Computed values

Compound, Symmetry, Case, Theory, Computed band gap [eV]
Cs2PbSnBr6, "P4/mmm, no. 123", [100] axis strained uniaxially by +1.2%, PBE0, 2.44